DFT results

Al2Ni5Fe [#55] | r²SCAN | net magnetic moment μ: 0.51 μB per atom
WCdMg2O6 [#146] | r²SCAN | net magnetic moment μ: 0.00 μB per atom
CdBaO2 [#152] | r²SCAN | net magnetic moment μ: 0.00 μB per atom
eta carbide (Fe2C) | r²SCAN (remark: the magnetic order is undecided) | net magnetic moment μ: 1.28 μB per atom [observed: Fe2C (ε): saturation moment per atom = 1.15 μB]
ZnSnNb2O8 [P2] | r²SCAN | net magnetic moment μ: 0.00 μB per atom
Sc8OsV7O32 [C2] | r²SCAN | net magnetic moment μ: 0.00 μB per atom
Ta2Co4O9 [#165] | r²SCAN | net magnetic moment μ: 0.00 μB per atom
Cs3SbI [#12] | r²SCAN+rVV10 | net magnetic moment μ: 0.00 μB per atom
Al6Cu6Er [#71] | r²SCAN (remark: 4f moments left out) | net magnetic moment μ: 0.00 μB per atom
Sr2YNbO6 [P21/c] | r²SCAN | net magnetic moment μ: 0.00 μB per atom
Ca3Al2O6 [R-3m] | HSE06 | net magnetic moment μ: 0.00 μB per atom
BiSmO4 [#15] | r²SCAN (remark: 4f moments left out) | net magnetic moment μ: 0.00 μB per atom
V3AgO8 [#11] | r²SCAN | net magnetic moment μ: 0.00 μB per atom
AgKTe [#194] | r²SCAN | net magnetic moment μ: 0.00 μB per atom
Y3SiN2 [#59] | r²SCAN+rVV10 | net magnetic moment μ: 0.00 μB per atom
ZnCuMg2 [#225] | r²SCAN | net magnetic moment μ: 0.00 μB per atom
Cd7CrSi8As4P12 [#1] | r²SCANh | net magnetic moment μ: 0.00 μB per atom
CoSmSi2 [#63] | r²SCAN (remark: 4f moments left out) | net magnetic moment μ: 0.00 μB per atom
Ga2Sr3O6 [#139] | r²SCAN+U | net magnetic moment μ: 0.00 μB per atom
AgRu16Si15 [#225] | r²SCAN | net magnetic moment μ: 0.00 μB per atom
Sc3YO6 [#206] | HSEsol | net magnetic moment μ: 0.00 μB per atom
Li2MgSiO4 [Pc] | r²SCAN+rVV10 | net magnetic moment μ: 0.00 μB per atom
Sn3Pb3Mn10 [#189] | r²SCAN | net magnetic moment μ: 2.47 μB per atom
Mg8Pt4B [Fd-3m] | r²SCAN | net magnetic moment μ: 0.00 μB per atom